Pd3Se4 [Fd-3m], (110) surface | r2SCAN+rVV10 | surface energy 0.81 J/m²